CsBF4 (Pnma), Cs migration by the vacancy mechanism, charge: 1, path: the easiest by HSE06 on a learned potential's paths => migration energy 0.51 eV
cubic CaF₂, vacancy–vacancy defect pair (Vac_F–Vac_Ca) by DFT-HSE06 (remark: the host may rearrange around v_Ca–v_F(+2); a lower state of v_Ca–v_F(+2) may be missing; the host may rearrange around v_Ca–v_F(+1)) => (2+/+) thermodynamic transition level above the valence band edge 0.49 eV, (2+/+) thermodynamic transition level below the conduction band edge 8.96 eV
BaYCuTe2Se (Cmcm), Mg on Y's site, in the growth that favours it most by r2SCAN+rVV10 with HSE06 band edges => formation energy with the Fermi level at midgap 0.45 eV
AgGa3As2Se2 (P-4m2), Nd on Ag's site, in the growth that favours it most by r2SCAN with HSE06 band edges (remark: further charges may be stable) => formation energy (charge +2, Fermi level at VBM) 0.76 eV, formation energy (charge +1, Fermi level at VBM) 1.66 eV, formation energy (charge 0, Fermi level at VBM) 2.60 eV
bulk Janus 2H-MoSeS, Mo vacancy defect (Vac_Mo), in the growth environment that most promotes this defect by r2SCAN+rVV10 with HSE06 band edges => formation energy (charge +2, Fermi level at VBM) 4.93 eV, formation energy (charge +1, Fermi level at VBM) 4.22 eV, formation energy (charge 0, Fermi level at VBM) 4.19 eV, formation energy (charge -1, Fermi level at VBM) 4.61 eV, formation energy (charge -2, Fermi level at VBM) 5.54 eV, formation energy (charge -3, Fermi level at VBM) 6.81 eV
(111)-oriented half-Heusler ScRhTe surface, Sc termination above Rh, from the bulk band edges by DFT-HSE06 => EA 2.47 eV
(100)-oriented ordered Ta₁.₈Nb₀.₂O₅ surface (No. 82), a half-occupied layer of O termination above TaO, from the bulk band edges by DFT-HSE06 => ionisation energy 8.47 eV
Sr2MgMoO6 (I4/m), interstitial H by r2SCAN with HSE06 band edges (remark: further charges may be stable) => zero-phonon line for hole capture in charge state 0 2.89 eV, reorganization energy for hole capture by the q = 0 defect 0.84 eV, average phonon energy for hole capture in charge state 0 83 meV, Huang–Rhys factor (lower bound) for hole capture in the 0 charge state 10.2, classical NMP hole-capture barrier (initial charge state 0) 1.24 eV, peak photon energy emitted if hole capture by the 0 charge state is radiative 2.04 eV
Y3InO6 (R-3), interstitial O by r2SCAN with HSE06 band edges => zero-phonon line for hole capture in charge state -1 2.65 eV, reorganization energy for hole capture by the q = -1 defect 2.23 eV
monoclinic ZrO₂, vacancy–Mg defect pair (Vac_O–Mg_Zr) by PBE0 (remark: the host may rearrange around Mg_Zr–v_O(+2)) => E_b (Mg_Zr× + Vac_O•• → (Mg_Zr–Vac_O)••, positive = bound) 0.96 eV
h-BN (P63/mmc), S on N's site, in the growth that favours it most by r2SCAN+rVV10 with HSE06 band edges => formation energy with the Fermi level at midgap 2.99 eV
(101)-oriented Co₅Sn₇ surface (No. 107), 2 Sn termination above Co by DFT-r2SCAN => work function 4.50 eV
natrotantite (Na₂Ta₄O₁₁), O vacancy defect (Vac_O), Wyckoff position 36f (0.03, 0.28, 0.53), at the chemical potential limit most favorable to the defect by r2SCAN with HSE06 band edges (remark: further charges may be stable) => formation energy (charge +2, Fermi level at VBM) -5.92 eV, formation energy (charge +1, Fermi level at VBM) -1.80 eV, formation energy (charge 0, Fermi level at VBM) 2.57 eV
ordered CuIn₀.₅Al₀.₅S₂ (No. 121), Cr atom occupying a Cu lattice site (Cr_Cu), in the growth environment that most promotes this defect by r2SCAN with HSE06 band edges => formation energy with the Fermi level at midgap 1.21 eV
Y₀.₆₂₅Gd₀.₃₇₅VO₄ (No. 141), statistically disordered mixed crystal by DFT-r2SCAN => mean absolute spin magnetic moment within Gd atomic spheres 6.87 μ_B
Sn₂O(CN₂) (No. 56), O-on-N antisite (O_N), in equilibrium with the competing phases the host would decompose into by r2SCAN with HSE06 band edges => formation energy with the Fermi level at midgap 1.31 eV
α-quartz SiO₂ (No. 154), interstitial F (Fᵢ) diffusion, 1- charge state by DFT-HSE06 => E_m along [0 0 1] 0.27 eV
K4SnO4 (P-1), (101) surface, ending in K over K and O by DFT-r2SCAN => energy of the lowest unoccupied surface state below the CBM 0.16 eV, half the trace of the surface stress tensor (tensile positive) 0.3 N/m
Mg₃TeO₆ (No. 148), O self-interstitial (Oᵢ) by r2SCAN with HSE06 band edges => no. of unpaired electrons for defect charge +2 0.00, no. of unpaired electrons for defect charge +1 1, no. of unpaired electrons for defect charge 0 0.00, no. of unpaired electrons for defect charge -2 0.00
garnet-type Ca₃In₂Si₃O₁₂, self-localized electron by DFT-r2SCAN (remark: no self-trapped carrier was found) => stabilisation energy of the self-trapped state 0.00 eV
(110)-oriented Rb₂PuCl₅ surface (No. 62), Cl termination above Cl by r2SCAN+rVV10 => E_SS − E_V (filled surface states) 0.39 eV, half the trace of the surface stress tensor (tensile positive) 0.4 N/m
AgZnInTe₃ (No. 8), Fe atom occupying a Zn lattice site (Fe_Zn) by r2SCAN+rVV10 with HSE06 band edges => (0/-) thermodynamic transition level above the valence band edge 0.89 eV, (0/-) thermodynamic transition level below the conduction band edge 0.13 eV
(001)-oriented La₃Ti₂O₇ surface (No. 139), O termination above La by DFT-r2SCAN => half the trace of the surface stress tensor (tensile positive) 1.4 N/m
(100)-oriented RhSiTe surface (No. 14), Te termination above Rh, from the bulk band edges by DFT-HSE06 => ionisation energy 5.40 eV